Calculated properties

PBEsol predicts that TaV [Cmmm] (remark: doubtful: it includes the strain energy of another functional's geometry) has an E$_{form}$ of 0.1 eV/atom.